First-principles data

Compound  Space group  Case  Method  Remark  Result
H_i close to the Ge(001)–HfO2 boundary  -  1.2 Å into the Ge from interface 2, the lower (001) face of Ge against HfO2, bonded to 1 O at charge +1, bonded to 1 O at charge -1  TASK  one site in one model; includes a wider rearrangement of the stack; the H stays a proton, with its electrons on the stack's own atoms; its depth differs with its charge; the same calculation in HSE06 missed its lab check  U_eff = E(q+1) + E(q−1) − 2E(q) at q = 0 0.10 eV
bulk diffusion of H in W  -  -  DFT-PBEsol  the same calculation in r2SCAN missed its lab check  diffusion activation energy Q, including any defect formation 0.21 eV
molybdenum  No. 229  Sn randomly substituted for Mo, 3.0 for every 100 atomic sites of the perfect crystal  r2SCAN on PBEsol geometries  -  density of states at the Fermi level 0.52 states/(eV atom)
a shorted capacitor of polar (Pca21) HfO2 (111) between Ru(0001) electrodes  -  6 cation planes thick, hcp Ru strained to fit the film, abrupt single-domain model, polarization counted from cubic fluorite, with 1/2 O removed and 1/2 F added for each outermost cation at its top interface, polarized toward the top interface  TASK on r2SCAN+rVV10 geometries  not checked against measurements  internal electric field along the film normal (positive along the polarization) 1.0 MV/cm
OH/H-terminated Si(100)-(2×1) (one of each per dimer, all OH on the same side of the dimer row)  -  band of the bend of OH bonded to Si (mixed with the Si-O stretch of OH bonded to Si; motion of the slab's own bonds; 4 modes per cell), 1.2 nm² supercell  r2SCAN+rVV10  not checked against measurements  IR intensity per cell with the field normal to the surface 66 km/mol
gaseous SnCl4(NMe3)  -  name: tetrachloro(trimethylamine)tin  G0W0@ωB97X-D3(BJ)//ωB97X-D3(BJ)  not checked against measurements  binding energy of occupied level 2 counted down from the HOMO, degenerate levels counted once 11.1 eV; binding energy of occupied level 3 counted down from the HOMO, degenerate levels counted once 11.5 eV; binding energy of occupied level 4 counted down from the HOMO, degenerate levels counted once 11.7 eV; binding energy of occupied level 5 counted down from the HOMO, degenerate levels counted once 12.0 eV; binding energy of occupied level 6 counted down from the HOMO, degenerate levels counted once 13.1 eV; binding energy of occupied level 7 counted down from the HOMO, degenerate levels counted once 13.6 eV
substitutional Zr on the Zn site at the 180° domain wall lying in the (21-30) plane of wurtzite ZnO  -  IDB* domain wall, kink-to-kink distance 2½ cells, step carried by the kinks already present, charge state q = +2, planar defect density of 1 per 89 Å² of wall  PBEsol on r2SCAN+rVV10 geometries  not checked against measurements; uncorrected for its images' field, which can attract the wall  migration barrier for the domain-wall step through the defect, easier direction 0.090 eV; migration barrier for the domain-wall step through the defect, harder direction 0.091 eV; overall energy barrier for the domain wall to pass the defect, easier direction 0.741 eV; highest overall energy barrier for domain-wall motion past the defect in the harder direction 0.742 eV
Pd5 cluster on freestanding monolayer MoS2 with one in 16 top S atoms missing  -  prior to any reaction with the substrate  r2SCAN+rVV10  this method missed its lab check; the flat form isn't level  heaped or upright minus flat-lying energy difference -0.01 eV
Mg interstitial in a-ZrSiO4  -  in charge state +2, mean value across supercells  PBEsol on r2SCAN geometries  not checked against measurements; a learned potential made the glass  barrier to diffuse 10 Å from its lowest-energy site 1.85 eV
reaction Ru(dmbd)(CO)3* → Ru(CH3C(CH2)C(CH2)CH2)(CO)3* + H* on Ru(10-15) precovered with 5.9 CO per nm²  -  1.69 nm² cell, dmbd: 2,3-dimethylbutadiene  optB88-vdW//rev-vdW-DF2  the same calculation in rev-vdW-DF2 missed its lab check on clean surfaces' barriers; any barrier to entering the layer is left out  transition-state energy relative to the gas-phase reactant -3.87 eV
amorphous SiO2 surface bearing 1.4 free OH groups per square nanometer  -  etch step (*O)3Si(OH) + HF(g) + HF(g) → (*O)2SiF(OH) + *OH + HF(g) (HF breaking the Si-O back bond, with a second HF as the proton's relay), at the silicon atom originally bound to oxygen at 1.62, 1.63, 1.65 and 1.66 Å, with the 1.66 Å bond being cleaved, 1.45 nm² slab model  transition-state theory on rev-vdW-DF2//r2SCAN+rVV10  r2SCAN+rVV10 missed its lab check on barriers; a higher saddle may lie on the way; one patch of a glass that a learned potential made; one site of one small amorphous model; the barrier may be largely the molecule's release from another site; the surface is metastable, as it has a lower form  log base 10 of the per-second reaction rate constant of the adsorbed species at 25 °C -3.0; log base 10 of the per-second reaction rate constant of the adsorbed species at 250 °C 3.9
hafnium zirconate  No. 7  pair made of La replacing Hf and an O-site vacancy (LaHf–VO), polar orthorhombic phase, Hf and Zr in alternate (001) planes, charge 0, spin 1/2, on the O site with 2 Hf and 1 Zr at a mean 2.11 Å, about C1 symmetry, nucleus: Zr with 6 O at 2.04 to 2.23 Å, with the most spin  r2SCAN on HSE06 geometries  the isotropic part lacks core polarization; in a test radical the isotropic part was over 25% off the all-electron value  ⁹¹Zr anisotropic hyperfine coupling constant b (A∥ = a + 2b) -14.0 MHz
amorphous In-Ga-Zn-O (In:Ga:Zn = 1:1:4)  -  O atom (bonded to 4 Zn at 1.92 to 2.13 Å), defect-free quenched configuration #5  r2SCAN with semicore states  such values missed their lab check; a learned potential made the glass  electric quadrupole coupling constant C_Q of the O-17 nucleus 2.22 MHz
theta-aluminium oxide  -  Si replacing Al (SiAl), Al site with 4 O ligands, mean bond length 1.77 Å, net spin moment 0 μB when the charge is +1 and 1 μB when it is 0  DFT-r2SCAN  one charge is never the lowest (negative U); this method missed its lab check  donor level (0/+1) above Ev 5.35 eV; donor level (0/+1) below Ec 0.22 eV
solid Al2(CH2SiMe3)4(OSiMe3)2 (CH2SiMe3 has SMILES C[Si](C)(C)[CH2-])  -  molecular crystal, space group P-1, Z = 2 in the primitive cell, hypothetical structure based on the In analogue  rev-vdW-DF2  -  average length of the Al–O bonds 1.875 angstrom; average length of the Al–C bonds 1.974 angstrom; shortest intermolecular d(H···H) 2.12 angstrom; minimum intermolecular C–H distance 2.70 angstrom; minimum intermolecular Si–H distance 3.41 angstrom
Cl-for-O substitution in amorphous In-Ga oxide with 1 In to every 5 Ga  -  site: O, original first shell: 3 Ga at 1.91/2.06/2.07 Å + 1 In at 2.33 Å  DFT-r2SCAN  a learned potential made the glass; not checked against measurements; one site in one model; includes a lasting rearrangement of the glass  Fermi level, counted upwards from the conduction band minimum, at which the ion takes two electrons and parts into a neutral O vacancy and a distant ion (charge +1) 0.82 eV
non-crystalline Ga-Zn oxide of metal composition Ga:Zn = 1:2  -  Ga atom (bonded to 4 O; 3.89 Å from the defect) at an O vacancy holding two H (charge 0; as two H on metals; the missing O was bonded to 1 Ga and 3 Zn; nearest metals Ga at 1.7 Å, Zn at 2.2 Å, Zn at 2.4 Å, Zn at 2.5 Å and Zn at 3.3 Å)  DFT-r2SCAN  not checked against measurements; a learned potential made the glass; includes a lasting rearrangement of the glass; with the core hole its sign may differ  Ga 1s binding energy shift in the initial-state approximation, relative to the Ga mean in the pristine film 0.16 eV; initial-state Ga 1s core-level binding energy shift relative to the same atom in the defect-free structure 0.08 eV
(-111) facet of monoclinic HfO2 hydroxylated to 2.3 terminal and 2.3 bridging OH sites per nm²  -  gain peak (mostly the wag of CH2 bonded to two C) in the infrared difference spectrum (after less before, reacting groups only, field normal to the surface, 20 cm-1 line width) of the step O-H* + Ru(EtCp)(dmpd) → O-Ru(EtCp)* + Hdmpd (dmpd = 2,4-dimethylpentadienyl), 1.3 nm² supercell  r2SCAN+rVV10  such values missed their lab check in r2SCAN+rVV10; the product may have lower forms  harmonic wavenumber 1337 cm⁻¹
gallium mononitride  -  pair made of Be replacing Ga and Mn replacing Ga (BeGa–MnGa), charge +1, spin 1, about Cs symmetry, nucleus: Ga with 4 N at 1.93 to 2.01 Å, 3.2 Å from the atom with the most spin, mean of 2 alike  DFT-HSE06  the isotropic part lacks core polarization  Fermi contact term for ⁶⁹Ga 22.0 MHz; b(⁶⁹Ga) (axial hf term, A∥ = a + 2b) 1.87 MHz
rutile (titanium(IV) oxide)  -  Co replacing Ti (CoTi), overall spin moment 3 μB when the defect charge is +2, 2 μB when it is +1  DD-r2SCAN  the same atoms are lower as another defect; one charge is never the lowest (negative U); depends on the cell's size  generalized coordinate change ΔQ, charge states +2/+1 3.66 amu^½ Å; peak atomic displacement for the +2/+1 charge-state pair 0.22 angstrom
4H-SiC  P63mc  P on C's site next to Ti on Si's site, in its lowest form at each charge  DFT-HSE06  not checked against measurements  lowest principal value of the elastic dipole tensor for q = +1, EF = E_VBM (positive = expansive) 6.8 eV; median eigenvalue of Pij for q = +1 and EF = Ev (positive = lattice expansion) 29.3 eV; highest elastic dipole principal value for the defect with charge +1, Fermi level at the top of the valence band (expansion positive) 29.3 eV
interstitial Ir in organosilicate glass (SiCOH), CH3/Si = 1/3  -  cell average, taking the minimum-energy configuration from each cell  HSE06 on r2SCAN geometries  not checked against measurements; the glass is a bond-switching model  double donor level (+1/+2) above Ev 0.64 eV; donor level (0/+1) above Ev 3.11 eV; acceptor level (-1/0) above Ev 4.71 eV
gallium monophosphide  -  pair made of Si replacing Ga and a Ga-site vacancy (SiGa–VGa), lowest-energy configuration for each charge state  DFT-HSE06  the spin is unsure; not checked against measurements  ΔEf (q = 0) at a hydrostatic volume change ΔV/V0 = -1.5% -118 meV; ΔEf (q = 0) at a hydrostatic volume change ΔV/V0 = +1.5% 92 meV; formation energy shift for q = 0 under -2% in-plane biaxial strain on (001), energetically preferred orientation -308 meV; formation energy shift for q = 0 under +2% in-plane biaxial strain on (001), energetically preferred orientation 31 meV; E_form(ε = -1%) − E_form(ε = 0), uniaxial σ ∥ [110], q = 0, lowest-energy orientation -74 meV; E_form(ε = +1%) − E_form(ε = 0), uniaxial σ ∥ [110], q = 0, lowest-energy orientation -15 meV
hydrogenated amorphous silicon carbide (SiC:H) with 42% H (modelled as Si40C44H60)  -  reaction Si-C + HCl → Si-Cl + H-C of one molecule with one Si-C bond, at one 1.92 Å bond picked as typical, with the attacked Si bonded to 4 C, and the leaving C to 2 H and 2 Si at angles of 103°, 109° and 120° to the bond  rev-vdW-DF2 on r2SCAN+rVV10 geometries  barely checked against measurements; the glass is a bond-switching model; probably about 0.2 eV too low, to judge by coupled cluster on molecules  energy of the transition state with respect to the separated reactants (free molecule and glass) 2.72 eV; energy barrier relative to the most stable pre-reaction complex at the bond 0.38 eV